First-principles data

SiC in F-43m, Al substituting for Si at the C core of a 30° Shockley partial, Burgers vector 1/6⟨112⟩, line along ⟨110⟩, glide plane (111), core structure: glide set, with its core atoms paired along the line, one defect per 12.3 Å of line; r2SCAN meta-GGA (remark: this method missed its lab check in Si); binding energy to the dislocation (positive if they attract, charge -1) 0.41 eV
GaAs in F-43m, Ga vacancy at the Ga core of the Frank partial of vacancy type, Burgers vector 1/3⟨111⟩, line along ⟨110⟩, fault plane (111), lowest core structure found, one defect per 16.0 Å of line; HSE06 on r2SCAN geometries (remark: the same calculation in r2SCAN missed its lab check in Si; includes the potential of a charged line, which depends on the cell; may include the metastable core's own relaxation); binding energy to the dislocation (positive if they attract, Fermi level at mid-gap, charge -1 at the core and -2 in the bulk) 2.90 eV; binding energy to the dislocation (positive if they attract, charge +1) 2.87 eV; binding energy to the dislocation (positive if they attract, charge -1) 3.18 eV
Si in Fd-3m, interstitial fluorine atom at a 90° Shockley partial dislocation, Burgers vector 1/6⟨112⟩, line along ⟨110⟩, glide plane (111), core structure: glide set, with the single-period reconstruction, one defect per 15.4 Å of line; r2SCAN meta-GGA (remark: this method missed its lab check; the clean core has a lower form, which was corrected for); binding energy to the dislocation (positive if they attract, charge +1) 0.83 eV; binding energy to the dislocation (positive if they attract, charge -1) 1.01 eV